DFT results

With HSE06, we obtain for the (110) surface plane of tetragonal Ta₅VMo₄ intermetallic (P4/mmm) (6.8 Å film) a density of states within about 0.2 eV of the Fermi energy of 0.843 states/eV per atom.

Calculations on Cl incorporated on the Br sublattice (Cl_Br) (site 1 of 3) in orthorhombic Rb₂CuBr₃ (rubidium copper bromide) (Pnma) (1 in 24) with r2SCAN yield a length of lattice vector a of 13.14 angstrom, a unit cell dimension b of 4.398 angstrom, a lattice constant c of 13.62 angstrom, a ⟨dNN⟩ at the dopant site of 2.308 angstrom and a relative variation of the volume per atom of -0.492 %.

Calculations on rhombohedral Au₃TaSeS₃ (R3m) with PET-OMat-S (machine-learned potential) yield a bulk modulus K of 31 GPa.

Calculations on the (110) surface of SrMg3Cu (P21/m) (8.1 Å film) with PBEsol yield a computed energy band gap of 0.00 eV.

With HSE06, we obtain for Bi substituting for Pb in La2PbTiO6 (R3) (1 in 4) a substitution energy of 1.06 eV.

With PBEsol, we obtain for monoclinic LaLu₃Co₂Sn₅ intermetallic (Cm) a computed energy band gap of 0.00 eV.

With r2SCAN, we obtain for a neutral W vacancy defect (v_W) (next to 12 Co, 1 Nb and 3 Ta) in trigonal TaNbW₂Co₈ intermetallic (P3m1) (36-atom cell) a density of states within about 0.4 eV of the Fermi energy of 1.025 states/eV per atom, a spin polarisation in the vicinity of the Fermi level of -31.15 %, a total spin magnetic moment of the cell of 39.23 Bohr magnetons and a largest local magnetic moment (spin contribution) of 1.706 Bohr magnetons.

With LDA, we obtain for tetragonal Sr₂SbBr (101) (I4₁/amd) (5.8 Å film) an IP of 3.01 eV.

Calculations on a neutral Ga vacancy defect (v_Ga) in hexagonal MgPt₂Ga intermetallic (P6₃/mmc) (32-atom cell) with r2SCAN yield an average outward displacement of the defect's nearest neighbors of -0.014 angstrom and a displacement d_max of the most displaced host atom of 0.071 angstrom.

With mBEEF, we obtain for a neutral N vacancy defect (v_N) (site 2 of 6) in trigonal Ga₃AlN₃P (P3m1) (48-atom cell, from the pure elements) (remark: doubtful: it includes the strain energy of another functional's geometry) a defect formation enthalpy ΔHf of 5.91 eV.

With HSE06, we obtain for the (010) surface of Ba2CaF6 (Immm) (8.9 Å film) an electron affinity (EA) of 3.12 eV.

Calculations on P substituting for Te (site 2 of 4) in WMoS2Te2 (Pm) (1 in 8) with HSE06 (remark: doubtful: it includes the strain energy of another functional's geometry) yield a substitution energy of 0.74 eV.

Calculations on neutral Ga on the Cu site (Ga_Cu) in tetragonal Ti₂Co₂Cu₂GaAl (P4̄m2) (32-atom cell) with BEEF-vdW yield a density of states within about 0.4 eV of the Fermi energy of 0.723 states/eV per atom.

With r2SCAN, we obtain for cubic Cs₂TaBr₆ (cesium tantalum bromide) (Fm3̄m) a density of states within about 0.4 eV of the Fermi energy of 0.802 states/eV per atom.

With MS-B86bl, we obtain for Heusler NdCu₂In (110) (4.7 Å film) a computed energy band gap of 0.00 eV.

Calculations on Bi incorporated on the Sb sublattice (Bi_Sb) in cubic La₃Au₃Sb₄ (lanthanum gold antimonide) (I4̄3d) (1 in 16) with vdW-DF (remark: doubtful: it includes the strain energy of another functional's geometry) yield a substitution energy of 0.32 eV.

Calculations on the (100) surface of La4Pd2Ag5 (P2/m) (7.4 Å film) with r2SCAN yield a computed energy band gap of 0.00 eV.

With LDA, we obtain for trigonal CsTlTe (cesium thallium telluride) (P3m1) (remark: doubtful: it includes the strain energy of another functional's geometry) an E_f of -0.60 eV/atom.

With MACE-MPA-0 (machine-learned potential), we obtain for rhombohedral AuSnBi intermetallic (R3) a bulk modulus K of 44 GPa.

With HSE06, we obtain for a neutral Ag vacancy defect (v_Ag) in orthorhombic YAgS₂ (yttrium silver sulfide) (Pnma) (32-atom cell) (remark: doubtful: a missing or small moment may come from starting with too little spin, or none) a computed E_gap (HOMO-LUMO) of 0.000 eV.

Calculations on a two-dimensional crystal of monoclinic titanium dichloride (TiCl₂) (C2/m) (1 layer) with HSE06+D3 yield an energy of cleavage of 0.22 J m-2.

With r2SCAN, we obtain for a two-dimensional crystal of monoclinic AlBiSe (aluminum bismuth selenide) (P2₁/m) (1 layer) (remark: doubtful: it includes the strain energy of another functional's geometry) an E_f of -0.50 eV/atom.

With r2SCAN, we obtain for KLaSiS4 (P21) a length of lattice vector a of 6.622 angstrom, a unit cell dimension b of 6.682 angstrom and a lattice constant c of 8.705 angstrom.

With HSE06, we obtain for a neutral vanadium vacancy defect (Va_V) in triclinic SrBiVO₅ (strontium bismuth vanadium oxide) (P1̄) (32-atom cell) an average outward displacement of the defect's nearest neighbors of -0.398 angstrom and a displacement d_max of the most displaced host atom of 1.656 angstrom.